Simulation summary

PBEsol gives Hf substituting for Cu in triclinic CuO4W (on 1 of 4 sublattice sites) (remark: not the ground state; doubtful: two programs disagree under PBEsol) a density of states within about 0.4 eV of the Fermi level of 0.291 states/eV per atom, a spin polarisation near the Fermi level of -53.11 % and a net spin moment of the cell of 1 μB.